According to r2SCAN, a sheet of Bi2Sb2S3Te3 has an electron affinity (EA) of 4.88 eV.

At the vdW-DF-cx level, the (010) surface of SrZrSe3 (Pnma) (5.9 Å film) shows an electron affinity (EA) of 4.27 eV.

According to HISS, a (110) film of MgF2 (magnesium fluoride) (thickness of about 10 Å, with substitution of the outermost F by Br) has an electron affinity (EA) of 3.08 eV.

At the N12-SX level, the (110) surface of BaSrSi (F-43m) (10.9 Å film) shows an electron affinity (EA) of 2.02 eV.

According to r2SCAN, the (010) surface of Hg2ZnS3 (Cmc21) (7.0 Å film) has an electron affinity (EA) of 4.45 eV.

At the LDA level, a monoclinic PbSnSTe(010) slab (P21/m) (8.6 Å thin film) shows an electron affinity (EA) of 3.89 eV.

At the PBEsol level, a sheet of HgPF6Br (remark: doubtful) shows an electron affinity (EA) of 7.40 eV.

At the HSE06 level, a monoclinic InAlPSb(010) slab (Cc) (8.5 Å thin film) shows an electron affinity (EA) of 3.77 eV.

At the LDA level, the (010) facet of monoclinic Li2PbO3 (lithium metaplumbate) (C2/c) (9.3 Å thin film) shows an electron affinity (EA) of 4.48 eV.

According to HISS, an orthorhombic Ag2CrGaF8(010) slab (Cmmm) (7.6 Å thin film) has an electron affinity (EA) of 3.75 eV.

According to r2SCAN, a trigonal ScTlGeBr6(11-20) slab (P312) (14.0 Å thin film) has an electron affinity (EA) of 3.67 eV.

According to r²SCAN+D3(BJ)-ATM, a monoclinic InGaAl2O6(001) slab (C2/c) (10.4 Å thin film) has an electron affinity (EA) of 4.93 eV.